DFT results

With r²SCAN, we obtain for orthorhombic Sc₃HfIn₄ [#51] a magnetisation μ0M of 0.17 T and a spin polarisation P(EF) of 43 %.
Calculations on monoclinic VHCl₄ [#15] with r2SCAN+U+rVV10 yield a magnetisation μ0M of 0.16 T.
Calculations on CoNi3 [Pmm2] with r²SCAN yield a magnetisation μ0M of 1.13 T and a spin polarisation P(EF) of -79 %. As measured, CoNi3 (Fm-3m) has a saturation moment per atom of 0.9 μB (extrapolated to 0 K and infinite field, magnetic induction).
Calculations on NaAmNb4O12 [I4/mmm] with r²SCAN yield a magnetisation μ0M of 0.29 T.
Calculations on tetragonal La₄RhIn₃ [#123] with r²SCAN yield a magnetisation μ0M of 0.010 T and a spin polarisation P(EF) of -5 %.
Calculations on monoclinic KFeTiSe₃ [#11] with r²SCAN yield a magnetisation μ0M of 0.24 T and a spin polarisation P(EF) of -99 %.
With r2SCAN+U, we obtain for trigonal KCaCeBr₆ [#163] a magnetisation μ0M of 0.034 T.
With r²SCAN, we obtain for HfCo4Ag [F-43m] a magnetisation μ0M of 0.87 T and a spin polarisation P(EF) of -52 %.
With r²SCAN, we obtain for cubic TaRuRhIn [#216] a magnetisation μ0M of 0.17 T and a spin polarisation P(EF) of 49 %.
With r²SCAN, we obtain for MnAmSe3 [Cmcm] a magnetisation μ0M of 1.04 T and a spin polarisation P(EF) of 100 %.
With r²SCAN, we obtain for Ba6MgAu2 [Immm] a magnetisation μ0M of 0.013 T and a spin polarisation P(EF) of -17 %.
With r2SCAN+rVV10, we obtain for Rb3NpPu2S6 [C2/m] a magnetisation μ0M of 0.48 T.